First-principles data

## Bi2 O4 Sr1 (C2/m), point defect As_O (site 3 of 4), 1 in 16
MACE-MPA-0+D3(BJ) (machine-learned potential) results
energy of substitution: 4.60 eV

## zircon-type LuVO4 (I41/amd), Pb substituting for Lu, 1 in 6
hybrid DFT (HSE06) results
remark: doubtful: it includes the strain energy of another functional's geometry
energy of substitution: 8.85 eV

## N6 Nb1 Ti2 Zr3 (P3m1), point defect Sb_Nb, 1 in 4
hybrid DFT (HSE06) results
energy of substitution: 6.40 eV

## Mg1 O1 Zr3 (Pm-3m), point defect B_O, 1 in 8
r2SCAN+rVV10 results
remark: doubtful: it includes the strain energy of another functional's geometry
energy of substitution: 4.24 eV

## Cu1 Ni2 Ti1 (Pmmn), point defect Zr_Ti, 1 in 8
PET-OMat-S (machine-learned potential) results
energy of substitution: 0.15 eV

## Al2 Ga6 N5 P3 (Pm), point defect C_P (site 1 of 3), 1 in 6
PET-OMat-S (machine-learned potential) results
energy of substitution: 1.70 eV

## Ge1 Hf3 O8 (I-42m), point defect In_Hf (8-fold site), 1 in 12
r2SCAN+D3(BJ) results
energy of substitution: 8.47 eV

## Cs1 F4 Mn1 (P4/n), point defect Zn_Mn, 1 in 4
DFT (r2SCAN) results
energy of substitution: 1.93 eV

## chalcopyrite copper gallium sulfide (I-42d), point defect Rh_Cu, 1 in 8
DFT (PBEsol) results
remark: doubtful
energy of substitution: 1.74 eV

## wurtzite GaP (P63mc), Sn substituting for Ga, 1 in 18
PET-OMat-S (machine-learned potential) results
energy of substitution: 1.10 eV

## WC-type niobium nitride (P-6m2), point defect Cd_Nb, 1 in 18
OFR2 results
remark: doubtful: it includes the strain energy of another functional's geometry
energy of substitution: 5.19 eV

## Ge13SiC2 (P1), As substituting for Ge (site 2 of 13), 1 in 26
hybrid DFT (HSE06) results
energy of substitution: 0.11 eV

## Al1 Pd2 Pt1 (I4/mcm), point defect Ag_Pt, 1 in 8
DFT (PBEsol) results
energy of substitution: 0.57 eV

## BaGa4O7 (Pmn21), Zn substituting for Ga (site 2 of 2), 1 in 16
r2SCAN+rVV10 results
remark: doubtful: it includes the strain energy of another functional's geometry
energy of substitution: 3.36 eV

## L12 VRh₃, point defect Ta_V, 1 in 8
DFT (PBEsol) results
energy of substitution: -0.77 eV

## Ra2TeF2 (I4/mmm), As substituting for Te, 1 in 5
BEEF-vdW results
remark: doubtful: the cell's symmetry or starting geometry may have kept it from a lower structure
energy of substitution: 2.47 eV

## Ga2 In1 Zr2 (P4/mbm), point defect Ge_Ga, 1 in 12
DFT-LDA results
remark: doubtful: it includes the strain energy of another functional's geometry
energy of substitution: 0.02 eV

## Ti2Co3Al3 (P4mm), Zn substituting for Al (12-fold site), 1 in 12
r2SCAN+SOC results
energy of substitution: 0.41 eV

## Mo2 O9 Zn3 (P2₁/m), point defect Bi_Mo (site 2 of 2), 1 in 4
vdW-DF2 results
remark: doubtful: it includes the strain energy of another functional's geometry
energy of substitution: 8.33 eV

## Cl6 Fr2 Pt1 (Fm-3m), point defect Br_Cl, 1 in 24
DFT (r2SCAN) results
energy of substitution: 0.24 eV

## Bi2 Mn1 O6 Zn1 (R3), point defect Al_Zn, 1 in 4
hybrid DFT (HSE06) results
energy of substitution: -4.35 eV

## Fe1 La2 Li1 O6 (R-3), point defect Pt_Fe, 1 in 4
r2SCAN+rVV10 results
remark: not the ground state
energy of substitution: 3.53 eV

## Ba3 Ca1 Te4 (Cmmm), point defect Cl_Te (next to 5 Ba and 1 Ca), 1 in 16
DFT (PBEsol) results
energy of substitution: -0.67 eV

## Cu2 O4 Si1 Zn1 (C2/m), point defect S_O (4-fold site), 1 in 16
r2SCAN+rVV10 results
energy of substitution: 3.70 eV